DFT results

Within PET-MAD-S 1.6 (machine-learned potential), tetragonal Hf3TaC4 (space group #123) is found to have an elastic constant C44 of 137.3 GPa, a Poisson's ratio (Hill average) of 0.205, a longitudinal speed of sound in a polycrystal of 5.876 km/s, a transverse speed of sound in a polycrystal of 3.579 km/s and an elastic Debye temperature of 512.9 K. Ga2AlAsSb2 (space group P3m1) was studied in DFT-PBEsol, where its elastic constant C44 equals 28.79 GPa, its Poisson's ratio (Hill average) equals 0.263, its Vickers hardness (empirical estimate) equals 4.770 GPa, its longitudinal speed of sound in a polycrystal equals 4.426 km/s, its transverse speed of sound in a polycrystal equals 2.511 km/s and its elastic Debye temperature equals 277.8 K. Within PET-MAD-S 1.6 (machine-learned potential), tetragonal MgScTi (space group #107) is found to have an elastic constant C44 of 50.84 GPa, a Poisson's ratio (Hill average) of 0.281, a longitudinal speed of sound in a polycrystal of 5.628 km/s, a transverse speed of sound in a polycrystal of 3.107 km/s and an elastic Debye temperature of 371.6 K. Within DFT-PBEsol, tetragonal Sr2GaNbO6 (space group #87) (remark: doubtful: the cell is unstable against strain in DFT) is found to have an elastic constant C44 of 35.54 GPa, a Poisson's ratio (Hill average) of 0.341, a longitudinal speed of sound in a polycrystal of 6.531 km/s, a transverse speed of sound in a polycrystal of 3.205 km/s and an elastic Debye temperature of 465.8 K. Within PET-OMAD-S (machine-learned potential), CaPt3B (space group P4mm) is found to have an elastic constant C44 of 22.83 GPa, a Poisson's ratio (Hill average) of 0.393, a longitudinal speed of sound in a polycrystal of 4.019 km/s, a transverse speed of sound in a polycrystal of 1.689 km/s and an elastic Debye temperature of 228.4 K. Within MACE-MPA-0 (machine-learned potential), tetragonal YTiCu (space group #129) is found to have an elastic constant C44 of 27.17 GPa, a Poisson's ratio (Hill average) of 0.368, a longitudinal speed of sound in a polycrystal of 4.108 km/s, a transverse speed of sound in a polycrystal of 1.878 km/s and an elastic Debye temperature of 228.9 K. Within PET-OMat-S (machine-learned potential), tetragonal RbLiWO4 (space group #82) is found to have an elastic constant C44 of 10.87 GPa, a Poisson's ratio (Hill average) of 0.231, a longitudinal speed of sound in a polycrystal of 2.967 km/s, a transverse speed of sound in a polycrystal of 1.754 km/s and an elastic Debye temperature of 213.4 K. Within EAM (force field), Pt3Au2 (space group P-3m1) is found to have an elastic constant C44 of 44.00 GPa, a Poisson's ratio (Hill average) of 0.392, a longitudinal speed of sound in a polycrystal of 3.547 km/s, a transverse speed of sound in a polycrystal of 1.495 km/s and an elastic Debye temperature of 197.1 K. Within SevenNet-l3i5 (machine-learned potential), rhombohedral ordered MgS0.2Se0.6Te0.2 (space group #160) is found to have an elastic constant C44 of 15.81 GPa, a Poisson's ratio (Hill average) of 0.313, a longitudinal speed of sound in a polycrystal of 4.622 km/s, a transverse speed of sound in a polycrystal of 2.410 km/s and an elastic Debye temperature of 265.8 K. Within PET-OMAD-S+D3(BJ) (machine-learned potential), MgCd4O5 (space group I-4) is found to have an elastic constant C44 of 30.46 GPa, a Poisson's ratio (Hill average) of 0.420, a longitudinal speed of sound in a polycrystal of 4.710 km/s, a transverse speed of sound in a polycrystal of 1.753 km/s and an elastic Debye temperature of 240.7 K. trigonal Hg6SSe4Te (space group #156) was studied in Stillinger-Weber (force field), where its elastic constant C44 equals 16.67 GPa, its Poisson's ratio (Hill average) equals 0.344, its longitudinal speed of sound in a polycrystal equals 3.025 km/s, its transverse speed of sound in a polycrystal equals 1.473 km/s and its elastic Debye temperature equals 161.4 K. tetragonal ordered Mg0.25Cd0.25Hg0.5S (space group #121) was studied in PET-OMAD-S (machine-learned potential), where its elastic constant C44 equals 24.75 GPa, its Poisson's ratio (Hill average) equals 0.370, its longitudinal speed of sound in a polycrystal equals 3.763 km/s, its transverse speed of sound in a polycrystal equals 1.707 km/s and its elastic Debye temperature equals 197.6 K. tetragonal Ba5Sb2OTe (space group #123) was studied in MACE-MPA-0 (machine-learned potential), where its elastic constant C44 equals 13.21 GPa, its Poisson's ratio (Hill average) equals 0.265, its longitudinal speed of sound in a polycrystal equals 3.329 km/s, its transverse speed of sound in a polycrystal equals 1.882 km/s and its elastic Debye temperature equals 183.1 K. trigonal HfPtTi2S8 (space group #156) was studied in rVV10, where its elastic constant C44 equals 13.15 GPa and its Poisson's ratio (Hill average) equals 0.238. MgPd2Cu (space group Fm-3m) was studied in DFT-PBEsol, where its elastic constant C44 equals 90.31 GPa, its Drude plasma energy (mean over directions) equals 5.574 eV, its resistivity times mean free path, ρλ (mean over directions) equals 15.09 10⁻¹⁶ Ω m², its Poisson's ratio (Hill average) equals 0.329, its longitudinal speed of sound in a polycrystal equals 4.905 km/s and its transverse speed of sound in a polycrystal equals 2.474 km/s. Within DFT-PBEsol, cubic ZrNiCuAl (space group #216) is found to have an elastic constant C44 of 62.78 GPa, a Drude plasma energy (mean over directions) of 3.493 eV, a resistivity times mean free path, ρλ (mean over directions) of 16.82 10⁻¹⁶ Ω m², a Poisson's ratio (Hill average) of 0.350, a longitudinal speed of sound in a polycrystal of 5.655 km/s and a transverse speed of sound in a polycrystal of 2.718 km/s.